Calculated properties

sX-LDA gives KSnH(100) surface (Ama2, #40) (7.0 Å thick layer) a calculated band gap of 1.12 eV.
r2SCAN+SOC gives MoPt2Cu (P4/mmm, #123) (remark: doubtful: it includes the strain energy of another functional's geometry) a ΔEf of -0.29 eV per atom.
rMS-RPBEl predicts that MgLa2SiO6 (I4/m, #87) has a ΔEf of -3.03 eV per atom.
SevenNet-l3i5 (machine-learned potential) predicts that copper incorporated on the lead sublattice (CuPb) (site 1 of 2) in Pb2ZrNbO6 (R3m, #160) (1 out of 8) has a substitutional energy of 0.38 eV.
DFT-PBEsol gives Ti5Co6Ni(001) surface (Immm, #71) (17.8 Å thick layer) a density of states within about 0.2 eV of the Fermi energy of 0.826 states/eV per atom.
DFT-PBEsol predicts that the (111) surface of NpH2 (Fm-3m) (5.9 Å film) (remark: not the ground state) has a surface energy per unit area of 1.09 J m-2.
DFT (LDA) predicts that Ba substituting for Cs in Cs2Sb2Al2O7 (P-3m1) (1 in 6) (remark: doubtful) has a net μ_spin per cell of 0.046 μB and a largest on-site spin moment of 0.002 μB.
DFT-r2SCAN predicts that a neutral H interstitial in Ba4Ga (I4/m) (25-atom cell) has a largest displacement of a host atom of 0.207 Å.
DFT-r2SCAN predicts that a neutral Mg-on-Ba antisite in Ba2Mg6Ga3 (P31m) (33-atom cell) (remark: doubtful: the cell's symmetry or starting geometry may have kept it from a lower structure) has a density of states within about 0.4 eV of the Fermi energy of 0.581 states/eV per atom.
SevenNet-l3i5 (machine-learned potential) gives SrScCuTe3 (Cmcm, #63) a volume of 28.3 Å^3/atom.
DFT (LDA) predicts that sulfur incorporated on the tellurium sublattice (STe) (site 1 of 4) in MgCd4SeTe4 (Cm, #8) (1 out of 12) has a calculated largest energy gap near the Fermi level of 0.671 eV and a calculated HOMO-LUMO energy gap ΔEHL of 0.671 eV.
DFT-HSE06 gives neutral lithium at an interstitial site (Li_i) in SrPbTi2O6 (P-1, #2) (supercell size: 40 atoms) a calculated largest energy gap near the Fermi level of 3.451 eV and a calculated HOMO-LUMO energy gap ΔEHL of 0.000 eV. Measurements on Pb0.5Sr0.5TiO3 (alloy) find an optical gap of 3.55 eV (film).
DFT-HSE06 gives Cd3Zn2S5 (Imm2, #44) a calculated minimum direct energy gap of 2.408 eV.
PBEsol+SOC gives a sheet of VPtSe3Te (remark: doubtful) a work function Φ of 4.95 eV.
DFT-r2SCAN predicts that Ta17VN9 (Cm, #8) has a length of lattice vector a of 11.12 Å, a lattice constant b of 9.144 Å and a c lattice constant of 7.225 Å.
TPSS gives TaNb2HfO8 (Pmmm, #47) (remark: doubtful: it includes the strain energy of another functional's geometry) a ΔEf of -2.77 eV per atom.
DFT-r2SCAN gives ZrIrGa2 (Cmcm) a length of lattice vector a of 4.230 Å, a lattice constant b of 9.725 Å and a c lattice constant of 6.462 Å.
r2SCAN+rVV10 gives tin incorporated on the cobalt sublattice (SnCo) in PtCoO2 (R-3m, #166) (1 out of 7) a substitutional energy of 1.26 eV.
BLYP gives sodium incorporated on the hafnium sublattice (NaHf) (site 3 of 3) in Hf5Ti2C7 (P-1, #2) (1 out of 10) a density of states within about 0.4 eV of the Fermi energy of 0.275 states/eV per atom.
DFT-HSE06 predicts that the (101) surface of Zr2N2O (I4/mmm) (11.3 Å film) has an ionization energy of 5.51 eV.
DFT (LDA) gives InGaSSe2 (R3m, #160) a mh* (harmonic average over directions) of 0.496 m₀.
PET-MAD-S 1.6+D3(BJ) (machine-learned potential) gives Ga4Al2P3As3 (P-4m2, #115) a ΔEf of -0.53 eV per atom.
v2-sregTM predicts that Sc2Zr2Ag(110) surface (I4/mmm, #139) (6.7 Å thick layer) has a work function Φ of 3.45 eV.
DFT-r2SCAN gives Mg3CdZn2S6 (Cm) a length of lattice vector a of 13.12 Å, a lattice constant b of 3.954 Å and a c lattice constant of 11.25 Å.
r2SCAN+rVV10 predicts that Bi substituting for Zn in defect chalcopyrite ZnGa2Se4 (I-4) (1 in 5) (remark: doubtful: it includes the strain energy of another functional's geometry) has a substitutional energy of 3.10 eV.
DFT-PBEsol gives a neutral Ge vacancy (site 6 of 6) in Ge5Si2 (Imm2) (28-atom cell, Ge-rich) an E_form of 2.41 eV.
DFT-PBEsol predicts that MoCr3Rh4(100) surface (I4/mmm, #139) (5.6 Å thick layer) (remark: not the ground state; doubtful) has an average nearest-neighbor distance ⟨dNN⟩ of 2.575 Å, a vertical distance between the film's topmost and bottommost nuclei of 3.731 Å and a shortest nearest-neighbor distance of 2.543 Å.
DFT-PBEsol gives HfTiMoPd (P4mm, #99) a wavenumber of the lowest-lying optical phonon at the Brillouin zone centre (negative if imaginary) of 102.8 cm⁻¹.
DFT-r2SCAN gives Ti2CoZn(110) surface (P4/mmm, #123) (10.6 Å thick layer) a surface energy per unit area of 1.54 J m-2.
MACE-MPA-0 (machine-learned potential) predicts that the (001) surface of Ti2NbSi6 (C222) (13.1 Å film) has a surface energy per unit area of 1.79 J m-2.
AM05 gives phosphorus incorporated on the boron sublattice (PB) in AlB2-type ScB2 (P6/mmm, #191) (1 out of 16) a density of states within about 0.4 eV of the Fermi energy of 0.288 states/eV per atom.
DFT-HSE06 predicts that tellurium incorporated on the antimony sublattice (TeSb) in NaMgSb (P4/nmm, #129) (1 out of 16) has a substitutional energy of 0.06 eV.